At the TASK on r2SCAN geometries level, InAs (F-43m) with Ca on 1.56% of the In sites (2.8×10²⁰ cm⁻³) (periodic array of neutral dopants, at the undoped r2SCAN+rVV10 lattice, no spin-orbit coupling) (remark: not checked against measurements) shows a number of free holes per dopant of 1. At the TASK on r2SCAN geometries level, GaAlAs2 (space group P-4m2) in which Be replaces 3.12% of the Al atoms (3.4×10²⁰ cm⁻³) (ordered alloy, neutral dopants in a periodic supercell, undoped r2SCAN lattice parameters, without SOC) (remark: not checked against measurements) shows a number of free holes per dopant of 1. At the HSE06 on r2SCAN geometries level, heavily doped AlAs (F-43m) with 3.12% substitution of As by C ([C] = 6.8×10²⁰ cm⁻³) (neutral dopants in a periodic supercell, undoped r2SCAN lattice parameters, without SOC) (remark: not checked against measurements) shows a number of free holes per dopant of 1 and a computed band gap of the undoped host of 2.086 eV. At the HSE06 on r2SCAN geometries level, BP (F-43m) with Ge on 3.12% of the P sites (1.3×10²¹ cm⁻³) (periodic array of neutral dopants, at the undoped r2SCAN lattice, no spin-orbit coupling) (remark: not checked against measurements) shows a number of free holes per dopant of 1 and a computed band gap of the undoped host of 1.963 eV. At the LAK on r2SCAN geometries level, GaP (F-43m) with 6.25% of the Ga atoms replaced by Zn (1.5×10²¹ cm⁻³) (neutral dopants in a periodic supercell, undoped r2SCAN lattice parameters, without SOC) (remark: not checked against measurements) shows a number of free holes per dopant of 1. At the TASK on r2SCAN geometries level, AlAs (F-43m) with Cd on 6.25% of the Al sites (1.4×10²¹ cm⁻³) (periodic array of neutral dopants, at the undoped r2SCAN lattice, no spin-orbit coupling) (remark: not checked against measurements) shows a number of free holes per dopant of 1. According to HSE06 on r2SCAN geometries, crystalline germanium (Fd-3m) with 6.8×10²⁰ cm⁻³ of beryllium impurities occupying 1.56% of the lattice sites (regularly spaced neutral dopants, constrained to the pristine r2SCAN cell, no SO coupling, CBM assigned to the L point) (remark: not checked against measurements) has a number of free holes per dopant of 2. At the TASK on r2SCAN geometries level, GaSb (F-43m) with Cd on 6.25% of the Ga sites (1.1×10²¹ cm⁻³) (periodic array of neutral dopants, at the undoped r2SCAN+rVV10 lattice, no spin-orbit coupling) (remark: not checked against measurements) shows a number of free holes per dopant of 1. According to LAK on r2SCAN geometries, heavily doped SiGe (F-43m) with 3.12% substitution of Ge by Zn ([Zn] = 7.3×10²⁰ cm⁻³) (ordered alloy, neutral dopants in a periodic supercell, undoped r2SCAN lattice parameters, without SOC) (remark: not checked against measurements) has a number of free holes per dopant of 2. At the r²SCAN level, ZnTe (F-43m) with 6.25% of the Te atoms replaced by Sb (1.1×10²¹ cm⁻³) (periodically arranged neutral impurities, cell dimensions from r2SCAN+rVV10 for the undoped crystal, no spin-orbit interaction) (remark: not checked against measurements) shows a number of free holes per dopant of 1. According to TASK on r2SCAN geometries, AlP (F-43m) with 6.25% of the P atoms replaced by C (1.5×10²¹ cm⁻³) (neutral dopants in a periodic supercell, undoped r2SCAN lattice parameters, without SOC) (remark: not checked against measurements) has a number of free holes per dopant of 1. According to r2SCAN on r2SCAN+rVV10 geometries, 2H-MoS2 (space group P63/mmc) with As replacing 1.56% of the S atoms (5.8×10²⁰ cm⁻³) (bulk layered host at its undoped r2SCAN+rVV10 lattice constants, regularly spaced neutral dopants, without spin-orbit effects) (remark: not checked against measurements) has a number of free holes per dopant of 1.